Calculated properties

The reaction F* + H* → HF(g) (recombinative desorption) at the two atoms of one dimer (Ge-F and Ge-H) on otherwise H-passivated Ge(001)-2×1 surface (2.56 nm² simulation cell) was studied in r2SCAN+rVV10 (remark: this method missed its lab check on barriers), where its E$_a$ equals 1.78 eV and its reverse activation energy from the adsorbed products equals 0.28 eV.
The reaction O-H* + BCl3 + NH3 → O-BCl2* + NH3·HCl (first ligand exchange) on α-cristobalite SiO2(101) with 4.9 single silanols per nm² (1.63 nm² cell) was studied in HSE06-D3(BJ)//r2SCAN+rVV10 with a ωB97M-V cluster correction (remark: r2SCAN+rVV10 missed its lab check on barriers; a higher saddle may lie on the way; the saddle covers only a later part of the step), where its ΔE‡ from the start of the reaction path equals 0.19 eV and its transition-state energy relative to the separated reactants equals -2.29 eV.
The reaction Si2H6(g) → SiH3* + SiH3* (dissociative adsorption; SiH3 goes to the In atom and SiH3 to the P atom) at two bonded surface atoms (bare In and bare P) on clean InP(111)A-(2×2) surface (1.80 nm² simulation cell) was studied in r2SCAN+rVV10 (remark: this method missed its lab check on barriers), where its ΔE‡ (from the adsorbed state) equals 1.34 eV, its transition-state energy relative to the separated reactants equals 0.94 eV, its barrier for the reverse reaction equals 1.45 eV and its overall activation energy, largest rise from any state to a later one equals 1.34 eV.
Within RPBE//r2SCAN+rVV10, the etch step (*Cl)(*O)(*OH)2AlCl2 → the surface without it + AlCl3(g) (AlCl3 leaving; once the site has reacted with 3 HCl) on bare amorphous Al2O3 (at the Al that starts bonded to O at 1.87, O at 1.94, O at 1.99, Cl at 2.25, Cl at 2.35 and Cl at 2.43 Å, whose 1.94 Å bond breaks, whose 1.87 Å bond breaks, whose 1.99 Å bond breaks, 1.11 nm² cell) (remark: not checked against measurements; a higher saddle may lie on the way; it's only for a move to another site; one patch of a glass that a learned potential made; the saddle covers only part of the step; the saddle may be that of another motion) is found to have an activation energy, E$_a$, relative to an intermediate of 1.53 eV, a reverse barrier height (from an intermediate state) of 1.06 eV and a largest forward energy span between any two states of the reaction profile, including desorption of 2.05 eV.
Within r2SCAN+rVV10, the reaction B(CH3)3(g) → B(CH3)2* + CH3* (dissociative adsorption) at neighbouring atoms of two dimers in one row (bare Si and bare Si) on otherwise H-passivated Si(001)-2×1 surface (2.36 nm² simulation cell) (remark: this method missed its lab check on barriers) is found to have a ΔE‡ (from the adsorbed state) of 0.18 eV, a transition-state energy relative to the separated reactants of -0.32 eV, a barrier for the reverse reaction of 1.97 eV and an overall activation energy, largest rise from any state to a later one of 0.18 eV.
Within RPBE//r2SCAN+rVV10, the reaction NH3(g) → NH2* + H* (dissociative adsorption) at the two atoms of one dimer (bare As and bare As) on clean GaAs(001) with the c(4×4)β reconstruction (middle dimer in its block, cell area 1.28 nm²) (remark: r2SCAN+rVV10 missed its lab check on barriers) is found to have a ΔE‡ (from the adsorbed state) of 2.41 eV and a transition-state energy relative to the separated reactants of 2.43 eV.
The etch step (*N)2(*NH)Si(OH) + H2O(g) → (*N)2Si(OH)2···*NH2 (H2O adding across the Si-N back bond (to *NH)) on amorphous Si3N4 with 4.3 NH2 and 4.3 NH per nm² (at the Si that starts bonded to O at 1.64, N at 1.71, N at 1.79 and N at 1.86 Å, 1.16 nm² cell) was studied in HSE06-D3(BJ)//r2SCAN+rVV10 (remark: r2SCAN+rVV10 missed its lab check on barriers; its edge-sharing tetrahedra may be unusually reactive; one patch of a glass that a learned potential made; one site of one small amorphous model; other bonds change too; the surface is metastable, as it has a lower form), where its barrier height ΔE‡ above the adsorbed pre-reaction complex equals 2.11 eV, its transition-state energy relative to the separated reactants equals 1.41 eV and its reverse activation barrier equals 2.49 eV.
The etch step F(g) → F (on its neighbour Si), with the surface's C-Si parted (the first reaction of F• near the C-Si back bond of (*Si)3CF) on 4H-SiC(000$\bar{1}$) with every top-layer C atom bearing a single F (in-plane supercell area: 0.98 nm2) was studied in HSE06-D3(BJ)//r2SCAN+rVV10 with a CCSD(T) cluster correction (remark: this method missed its lab check on barriers; another bond may react more easily; on the hexagonally stacked one of this polytype's two terraces; semilocal DFT tends to lower or remove radicals' barriers), where its barrier height measured from the adsorbed state equals 0.22 eV and its transition-state energy relative to the separated reactants equals 0.21 eV.
Within r2SCAN+rVV10, the reaction NH2* + H* → NH* + H2(g) (elimination from an adsorbed fragment; the group's H leaves with the other site's H, and its N atom bonds to that site) at two bonded surface atoms (In-NH2 and N-H) on otherwise clean InN(10-10) (1.61 nm² cell) (remark: not checked against measurements; a higher saddle may lie on the way; the surface rearranged as it relaxed) is found to have an E$_a$ of 4.03 eV and an E$_b$,rev from an intermediate state of 1.05 eV.
The reaction O-H* + O-Ti(NEt2)3* → (O)2Ti(NEt2)2* + HNEt2 (later ligand exchange; following O-H* + Ti(NEt2)4 → O-Ti(NEt2)3* + HNEt2; the grafted Ti is bonded to one O of the surface) on hydroxylated anatase TiO2(001), with 4.7 terminal OH per nm² (1.28 nm² cell) was studied in r2SCAN+rVV10 (remark: this method missed its lab check on barriers; may be largely strain; the forward barrier counts from a state in which a bond has already changed), where its E$_a$ (relative to an intermediate) equals 0.19 eV, its E$_b$,rev from an intermediate state equals 0.38 eV and its maximum uphill energy along the full pathway through desorption, from any state to any later one equals 0.38 eV.
The reaction O-H* + SiH2Me2 → O-SiHMe2* + H2 (first ligand exchange) on hydroxylated monoclinic HfO2(-111), with 2.3 terminal OH and 2.3 bridging OH per nm² (1.31 nm² cell) was studied in r2SCAN+rVV10 (remark: this method missed its lab check on barriers; a higher saddle may lie on the way; other bonds change too), where its intrinsic activation energy (adsorbed state to transition state) equals 0.79 eV, its transition-state energy relative to the separated reactants equals 0.04 eV, its reverse activation energy relative to the adsorbed products equals 0.84 eV and its maximum rise in energy from any state to a later one on the full reaction and desorption profile equals 0.79 eV.
The ligand transfer F* + SiBr4 → Br* + SiFBr3, which hands Br to a top In atom (originally bonded to 6 F) on InF$_3$ (01$\bar{1}$2) surface (in-plane supercell area: 1.17 nm2) was studied in HSE06-D3(BJ)//r2SCAN+rVV10 (remark: r2SCAN+rVV10 missed its lab check on barriers), where its barrier height measured from the adsorbed state equals 0.33 eV, its transition-state energy relative to the separated reactants equals -0.23 eV and its reverse activation energy from the adsorbed products equals 1.13 eV.
Within rev-vdW-DF2//r2SCAN+rVV10, the reaction N2H4(g) → NH2* + NH2* (dissociative adsorption; NH2 goes to the Ga atom and NH2 to the N atom) at two top atoms that face each other across a trough (bare Ga and bare N) on clean GaN (10$\bar{1}$0) (1.32 nm² simulation cell) (remark: r2SCAN+rVV10 missed its lab check on barriers) is found to have a ΔE‡ (from the adsorbed state) of 2.33 eV, a transition-state energy relative to the separated reactants of 0.32 eV and a barrier for the reverse reaction of 1.88 eV.
Within PBE0-D3(BJ) on r2SCAN+rVV10 geometries, the reaction Si-O + CH3OH → Si-OCH3 + H-O of one molecule with one Si-O bond in a-Si$_2$N$_2$O (one typical bond, r = 1.64 Å, θ(Si–O–Si) = 128°, nearest neighbors of attacked Si: 1 O and 3 N, of leaving O: 2 Si) (remark: barely checked against measurements; a learned potential made the glass; other bonds change too; probably about 0.2 eV too low, to judge by coupled cluster on molecules; includes the molecule's move from another atom, where it may react more easily; the attacked bond doesn't fully break) is found to have an activation barrier ΔE‡ referenced to the molecule's most stable precursor state at the bond of 2.94 eV.
The reaction O-H* + InMe3 → O-InMe2* + CH4 (first ligand exchange) on hydroxylated bixbyite Y$_2$O$_3$(111) (3.1 bridging OH nm⁻²) (1.94 nm² simulation cell) was studied in HSE06-D3(BJ)//r2SCAN+rVV10 (remark: r2SCAN+rVV10 missed its lab check on barriers), where its ΔE‡ (from the adsorbed state) equals 1.41 eV, its transition-state energy relative to the separated reactants equals -0.66 eV and its reverse activation energy from the adsorbed products equals 1.23 eV.
Within r2SCAN+rVV10, the reaction Si-O + HBr → Si-Br + H-O of one molecule with one Si-O bond in a-La$_2$Si$_2$O$_7$ (for cleavage of one 1.66 Å bond selected for a low transition-state energy, where the attacked Si has 4 O neighbors and the departing O has 2 Si neighbors, with an Si–O–Si angle of 123°) (remark: barely checked against measurements; a learned potential made the glass; other bonds change too; probably about 0.2 eV too low, to judge by coupled cluster on molecules; the search is unsure in glasses with a metal; the highest of 2 saddles; the molecule is no longer intact at the start) is found to have an activation barrier ΔE‡ referenced to the molecule's most stable precursor state at the bond of 0.45 eV.
The reaction SiH4(g) → SiH3* + H* (dissociative adsorption) at two atoms of one trimer (bare As and bare As) on clean InAs(111)B-(2×2) surface (1.92 nm² simulation cell) was studied in ωB97M-V//r2SCAN+rVV10 (remark: r2SCAN+rVV10 missed its lab check on barriers), where its ΔE‡ (from the adsorbed state) equals 2.36 eV, its transition-state energy relative to the separated reactants equals 1.99 eV and its overall activation energy, largest rise from any state to a later one equals 2.36 eV.
The reaction S-S + NH3 → S-NH2 + H-S of one molecule with one S-S bond in a-GeS$_2$ (averaged over 3 representative bonds) was studied in rev-vdW-DF2 on r2SCAN+rVV10 geometries (remark: barely checked against measurements; a learned potential made the glass; probably about 0.2 eV too low, to judge by coupled cluster on molecules; many such bonds gave no path; at some sites it includes the molecule's move from another atom, where it may react more easily), where its activation barrier ΔE‡ referenced to the molecule's most stable precursor state at the bond equals 2.06 eV.
The reaction O-Ti(NMe2)3* + H2O → O-Ti(NMe2)2(OH)* + HNMe2 (co-reactant's ligand exchange; following O-H* + Ti(NMe2)4 → O-Ti(NMe2)3* + HNMe2; the grafted Ti is bonded to two O and one OH of the surface) on a-Ta$_2$O$_5$ surface, OH coverage 4.7 nm⁻² (1.27 nm² simulation cell) was studied in r2SCAN+rVV10 (remark: this method missed its lab check on barriers; a barrierless path may exist; a higher saddle may lie on the way; a lower path may exist; one patch of a glass that a learned potential made; other bonds change too), where its ΔE‡ (from the adsorbed state) equals 0.56 eV, its transition-state energy relative to the separated reactants equals -0.32 eV and its reverse activation energy from the adsorbed products equals 0.75 eV.
Within r2SCAN+rVV10, the ligand transfer F* + B(NMe2)3 → NMe2* + BF(NMe2)2, which hands NMe2 to a top Ga atom (originally bonded to 3 F and 2 O) on β-Ga$_2$O$_3$(010) slab with a fluorinated surface holding 11.6 F per nm² (in-plane supercell area: 1.37 nm2) (remark: this method missed its lab check on barriers; a lower path may exist; the surface is metastable, as it has a lower form) is found to have a barrier height measured from the adsorbed state of 0.87 eV, a transition-state energy relative to the separated reactants of -0.51 eV and a reverse activation energy from the adsorbed products of 1.37 eV.
The reaction N-H* + ZrCl4 → N-ZrCl3* + HCl (first ligand exchange) on TiN(111), with a full layer of NH in the places of the next N (0.93 nm² cell) was studied in r2SCAN+rVV10 (remark: this method missed its lab check on barriers), where its ΔE‡ (from the adsorbed state) equals 0.52 eV, its transition-state energy relative to the separated reactants equals -1.13 eV, its reverse activation energy from the adsorbed products equals 0.45 eV and its maximum uphill energy along the full pathway through desorption, from any state to any later one equals 0.52 eV.
The reaction Si-O + NH3 → Si-NH2 + H-O of one molecule with one Si-O bond in a-TiSi$_2$O$_6$ (a single typical 1.63 Å bond between the attacked Si (bound to 4 O) and the leaving O (bound to 2 Si, bond angle 126°)) was studied in PBE0-D3(BJ) on r2SCAN+rVV10 geometries (remark: barely checked against measurements; a learned potential made the glass; other bonds change too; probably about 0.2 eV too low, to judge by coupled cluster on molecules; the search is unsure in glasses with a metal; includes the molecule's move from another atom, where it may react more easily), where its activation barrier ΔE‡ referenced to the molecule's most stable precursor state at the bond equals 2.34 eV.
Within rev-vdW-DF2//r2SCAN+rVV10, the reaction C2H4(g) → C2H4* (addition to dangling bonds; one C atom bonds to each site) at two top atoms that face each other across a trough (bare Ge and bare Ge) on H/Si(110) surface, H-covered everywhere but the reaction site (1.25 nm² simulation cell) (remark: r2SCAN+rVV10 missed its lab check on barriers) is found to have a ΔE‡ (from the adsorbed state) of 0.14 eV, a transition-state energy relative to the separated reactants of -0.37 eV, a barrier for the reverse reaction of 1.75 eV and an overall activation energy, largest rise from any state to a later one of 0.14 eV.
The etch step PF3(g) → F (on 1 Ga) + PF2 (on 1 P) (PF3 breaking its P-F bond) on clean GaP(110) surface (in-plane supercell area: 1.25 nm2) was studied in r2SCAN+rVV10 (remark: not checked against measurements), where its barrier height measured from the adsorbed state equals 0.59 eV, its transition-state energy relative to the separated reactants equals 0.02 eV, its reverse activation barrier, E$_a$,rev equals 0.40 eV and its overall energy barrier (largest energy rise from any state to any later state) equals 0.59 eV.
The reaction Sn-O + NH3 → Sn-NH2 + H-O of one molecule with one Sn-O bond in a-SnO$_2$ (single reaction site picked for a low TS: breaking bond 2.05 Å, first shell of attacked Sn 5 O, first shell of leaving O 3 Sn, angles to the bond at leaving atom 106° and 126°) was studied in r2SCAN+rVV10 (remark: barely checked against measurements; a learned potential made the glass; other bonds change too; probably about 0.2 eV too low, to judge by coupled cluster on molecules; the search is unsure in glasses with a metal; includes the molecule's move from another atom, where it may react more easily; the attacked bond doesn't fully break), where its activation barrier ΔE‡ referenced to the molecule's most stable precursor state at the bond equals 0.47 eV.
Within RPBE//r2SCAN+rVV10, the ligand transfer F* + HBr → Br* + HF, which hands Br to a top Ca atom (originally bonded to 7 F) on CaF$_2$ (111) surface (in-plane supercell area: 1.52 nm2) (remark: r2SCAN+rVV10 missed its lab check on barriers; a barrierless path may exist; a higher saddle may lie on the way; the saddle covers only a later part of the step) is found to have a forward activation energy, relative to the initial state (IS) of 0.11 eV and a transition-state energy relative to the separated reactants of 0.16 eV.
The reaction Si-O + HBr → Si-Br + H-O of one molecule with one Si-O bond in amorphous HfSiO4 (at one 1.6 Å bond picked for a low transition state and for a low product, with the attacked Si bonded to 4 O, and the leaving O to 2 Si at an angle of 130° to the bond) was studied in PBE0-D3(BJ) on r2SCAN+rVV10 geometries (remark: barely checked against measurements; a learned potential made the glass; other bonds change too; probably about 0.2 eV too low, to judge by coupled cluster on molecules; the search is unsure in glasses with a metal; the highest of 2 saddles; includes the molecule's move from another atom, where it may react more easily; the attacked bond doesn't fully break; a higher saddle may lie on the way), where its activation barrier ΔE‡ referenced to the molecule's most stable precursor state at the bond equals 0.18 eV.
The reaction WCl5 → WCl4* + Cl* (dissociative adsorption) on clean niobium (110) surface (1.23 nm² simulation cell) was studied in RPBE//r2SCAN+rVV10 (remark: r2SCAN+rVV10 missed its lab check on barriers), where its ΔE‡ (from the adsorbed state) equals 0.07 eV and its transition-state energy relative to the separated reactants equals -4.84 eV.
The ligand transfer F* + AlH(CH3)2 → H* + AlF(CH3)2, which hands H to a top Hf atom (originally bonded to 6 F) on amorphous HfF$_4$ (in-plane supercell area: 1.39 nm2) was studied in ωB97M-V//r2SCAN+rVV10 (remark: r2SCAN+rVV10 missed its lab check on barriers; a lower path may exist; one site of one small amorphous model; the barrier may be largely the molecule's release from another site), where its barrier height measured from the adsorbed state equals 1.05 eV, its transition-state energy relative to the separated reactants equals -0.75 eV, its reverse activation energy from the adsorbed products equals 0.77 eV and its effective activation energy E$_a$,eff (largest uphill climb from any state to a later one, desorption included) equals 2.13 eV.